r²SCAN on r²SCAN+rVV10 geometries run on CH₃-terminated α-cristobalite SiO₂(101) (4.9 Si-CH₃/nm²), surface C atom (bonded to 3 H, and to O of the adsorbate; 0.9 Å above the adsorbate-free surface's top heavy atom) beside reacted O2 (turned into CH3O2 (with CH3 from the slab, on Si)), adsorbed at an areal density of 0.61/nm² (remark: other products may be lower) finished: C Bader charge (ground state) = 0.52 e, Q_Bader of C (final state, incl. core-hole charge) = -0.57 e
LC-ωPBE-D3(BJ)/SMD//B3LYP-D4 run on Si–O bond hydrolysis of the low-k SiCOH model cluster Si(CH₃)(OH)₂-OSiH₃ in liquid water, associative pathway in pure water, 3 extra explicit H2O (remark: this method missed its lab check; in ωB97M-V/SMD it lies below a neighboring minimum, so is no barrier from that side) finished: ΔG(separated reactants → TS1) for Si-O formation with 2 H transfers at 25 °C = 101.8 kJ mol⁻¹, free-energy change from the separated reactants to the second transition state (Si–O bond scission accompanied by hydrogen transfer) at 25 °C = 101.3 kJ mol⁻¹